Computed values

Bi2Au4O5 (Pnna, orthorhombic), ion: Cu, by: interstitial, directions: 1 by a learned potential (on structures that it relaxed and DFT didn't) -> E_m (Cu_i, lowest-barrier path, MLIP) 0.956 eV
Ba2P2Se6 (P2_1/c, monoclinic) by an optimally tuned hybrid (PBE-based) -> tuned short-range exact-exchange admixture 34.8 %, position variance ⟨r²⟩ − ⟨r⟩² of the tuning Wannier function 4.29 Å²